At the DFT (r2SCAN) level, PdNiBa2NH in Pmmm shows a V/N of 19 Å3/atom.
According to r2SCAN+rVV10, Fe3TaSe5 in C2 has a V/N of 22 Å3/atom.
According to r2SCAN+rVV10, HgSn2SbAs in Imma has a V/N of 32 Å3/atom.
At the r2SCAN+rVV10 level, GeSiSe4 in P2221 shows a V/N of 26 Å3/atom.